1. Ag3In (space group P-3m1): rev-vdW-DF2 (remark: doubtful: it includes the strain energy of another functional's geometry) energy of formation 0.04 eV per atom
2. D023-Ga3Zr(100), 4.0-Å-thick slab: GGA-PBE work function 3.89 eV
3. YSc5N6 (space group Cmmm), (010) surface, 13.6 Å film: r²SCAN mean distance to the nearest neighbour 2.228 Å, distance between the film's outermost nuclei 11.55 Å, shortest distance between two atoms 2.185 Å
4. MnTaSi4(100) (space group C2/m), 15.6-Å-thick slab: GGA-PBE density of states within about 0.2 eV of the Fermi level 0.461 states/eV per atom, spin polarisation near the Fermi level 5.03 %, largest spin moment on one atom 1.258 μB
5. SnAgIn2Au (space group Amm2): PET-OMAD-S (machine-learned potential) (remark: doubtful: the cell and its end members may not have kept one structure) energy of mixing from AuIn2Sn2 and AuIn2Ag2 in the Fmm2 structure 26.89 meV/atom
6. Al2NP (space group R3m): PET-OMAD-S (machine-learned potential) (remark: without LO-TO splitting) top optical phonon 646 cm⁻¹
7. V2CN (space group P4/mmm), substitutional Ta on the vanadium site (next to 4 C and 2 N), 1 out of 16: GGA-PBE density of states within about 0.4 eV of the Fermi level 0.681 states/eV per atom
8. LaMn2Ge2 (space group I4/mmm): MACE-MPA-0 (machine-learned potential) volume 18.7 Å³ per atom
9. ordered CuI0.25Br0.75 (space group P-43m), neutral Br vacancy, 32-atom host supercell: GGA-PBEsol mean outward shift of the defect site's first shell of neighbours -0.944 Å, largest shift of a host atom 0.947 Å
10. GaAl2As3 (space group Cc), neutral Ga vacancy, pure-element reservoirs, 36-atom supercell: LAK (remark: doubtful: it includes the strain energy of another functional's geometry) defect formation energy 4.47 eV
11. mohite (SnCu2S3): GGA-PBE theoretical widest gap near the Fermi level 0.232 eV
12. rock-salt ZrN(001), 11.4-Å-thick slab: BLYP work function 2.09 eV [expt.: ZrN (Fm-3m): work function 3.9 eV]
13. BaLi2Si (space group Pmmn), neutral native Ba interstitial, pure-element reservoirs, 32-atom supercell: GGA-PBE defect formation energy 2.19 eV
14. CdCsBr3(10-10) (space group P6_3/mmc), 19.8-Å-thick slab: GGA-PBE ionization potential 5.74 eV
15. WO3 (space group P2_1/c): GGA-PBEsol energy of formation -2.22 eV per atom [expt.: WO3 (yellow, P21/c): formation enthalpy -200.8 kcal/mol (298 K)]
16. Ge7C (space group P3m1), neutral C vacancy, 32-atom host supercell: GGA-PBEsol density of states within about 0.4 eV of the Fermi level 0.202 states/eV per atom
17. InAlCdTe4 (space group I-4), neutral Al antisite on the In site, pure-element reservoirs, 35-atom supercell: GGA-PBE defect formation energy -0.25 eV
18. NiSi2(111) (space group Fm-3m), 15.6-Å-thick slab: DFT-LDA (remark: doubtful: it includes the strain energy of another functional's geometry) surface energy 1.40 J/m²
19. ordered In0.5Ga0.5Se0.75Te0.25 (space group P3m1), neutral Se antisite on the Te site, pure-element reservoirs, 32-atom supercell: PET-OMat-S+D3(BJ) (machine-learned potential) defect formation energy -0.67 eV
20. Ta4HfC5(100) (space group C2/m), 18.2-Å-thick slab: GGA-PBEsol mean distance to the nearest neighbour 2.156 Å, distance between the film's outermost nuclei 17.08 Å, shortest distance between two atoms 2.005 Å
21. ordered Mg0.5Hg0.5I2 (space group P2_1/m): PET-OMAD-S+D3(BJ) (machine-learned potential) shear modulus (Hill average) 6.94 GPa, Young's modulus (Hill average) 18.47 GPa, Poisson's ratio (Hill average) 0.331
22. Ni3IrGe2Si2 (space group I4mm), (100) surface, 11.6 Å film: GGA-PBE mean distance to the nearest neighbour 2.388 Å, distance between the film's outermost nuclei 9.537 Å, shortest distance between two atoms 2.311 Å
23. Zr2Ca2SO5 (space group Pmn2_1): SevenNet-l3i5 (machine-learned potential) shear modulus (Hill average) 59.96 GPa, Young's modulus (Hill average) 153.2 GPa, highest zone-centre vibration of the computed cell 703.8 cm⁻¹, energy of mixing from CaZrO3 and CaZrS3 in the Pnma structure 49.66 meV/atom, Poisson's ratio (Hill average) 0.277, longitudinal speed of sound in a polycrystal 6.825 km/s
24. β-cristobalite SiO2(110) (space group I-42d), 5.3-Å-thick slab: Tersoff (force field) surface energy 2.51 J/m² [expt.: SiO2 (amorphous, fused silica): mean surface energy 0.3 J/m² (approximate, solid-vapour)]